Computed values

Si(100)-(2×1) surface with every surface dimer terminated by one Cl per atom, etch step (*Ge)(*Si)(*SiCl)SiCl + HCl(g) → (*Ge)(*Si)SiCl2 + *SiHCl (HCl breaking the Si-Si dimer bond; Ge in place of one of the site's Si neighbours), 1.18 nm² cell by rev-vdW-DF2//r2SCAN+rVV10 (remark: r2SCAN+rVV10 missed its lab check on barriers; a lower path may exist) → intrinsic activation energy (relative to the adsorbed reactant) 1.59 eV, transition-state energy relative to the separated reactants 1.45 eV, activation energy of the reverse reaction 1.51 eV, overall barrier (largest rise from any state to a later one) 1.59 eV
amorphous SiO2 with 4.1 OH per nm², etch step (*O)3SiF + H2(g) → (*O)2SiHF + *OH (H2 breaking the Si-O back bond), at the Si that starts bonded to F at 1.58, O at 1.60, O at 1.61 and O at 1.63 Å, whose 1.63 Å bond breaks, 1.45 nm² cell by HSE06-D3(BJ)//r2SCAN+rVV10 (remark: r2SCAN+rVV10 missed its lab check on barriers; one patch of a glass that a learned potential made; one site of one small amorphous model; the reference surface relaxed to a lower form; the surface is metastable, as it has a lower form) → energy barrier from the adsorbed reactants to the transition state 2.39 eV, transition-state energy relative to the separated reactants 2.30 eV, reverse barrier height 2.27 eV
chlorine-passivated silicon (001) surface with 2×1 periodicity, reaction P(SiH3)3(g) + Cl* → P(SiH3)2* + SiH3Cl(g) (exchange with a surface group; the two bonds swap partners) at a surface Ge atom next to Ge, 2.36 nm² cell by HSE06-D3(BJ)//r2SCAN+rVV10 (remark: not checked against measurements) → activation barrier from the adsorbed state 0.79 eV, transition-state energy relative to the separated reactants 0.35 eV, reverse activation energy from the adsorbed products 0.57 eV
β-Si3N4(0001) bearing 6.0 NH2 groups and 6.0 NH groups per nm², reaction N-H* + N-Hf(NMe2)3* → (N)2Hf(NMe2)2* + HNMe2 (later ligand exchange; following N-H* + Hf(NMe2)4 → N-Hf(NMe2)3* + HNMe2; the grafted Hf is bonded to one NH and one NH2 of the surface), 1.50 nm² cell by HSE06-D3(BJ)//r2SCAN+rVV10 (remark: r2SCAN+rVV10 missed its lab check on barriers) → forward activation energy 0.69 eV, reverse activation energy from the adsorbed products 0.68 eV, overall activation energy, largest rise from any state to a later one, with desorption included 0.73 eV
fluorinated monoclinic HfO2(-111), with 18.3 F per nm², ligand transfer F* + B(CH3)3 → CH3* + BF(CH3)2, which hands CH3 to a top Hf atom (originally bonded to 5 F and 3 O), 1.31 nm² cell by ωB97M-V//r2SCAN+rVV10 (remark: r2SCAN+rVV10 missed its lab check on barriers; the starting site has a lower form; the surface is metastable, as it has a lower form) → intrinsic activation energy (relative to the adsorbed reactant) 1.30 eV, transition-state energy relative to the separated reactants 0.87 eV, reverse activation energy from the adsorbed products 0.28 eV, overall energy barrier, desorption included (largest energy rise from any state to any later state) 1.30 eV